low-density a-InGaZnO₄ (ρ = 5.53 g/cm³), Ga atom (bonded to 4 O; 3.92 Å from the defect) at interstitial H (charge +1; as a hydroxyl; nearest metals Ga at 2.4 Å, Ga at 2.5 Å, In at 2.7 Å, Ga at 2.8 Å and In at 3.5 Å) by r2SCAN (remark: such values missed their lab check; a learned potential made the glass) => gallium-71 quadrupolar coupling C_Q -21.3 MHz, asymmetry parameter of the nuclear quadrupole interaction 0.18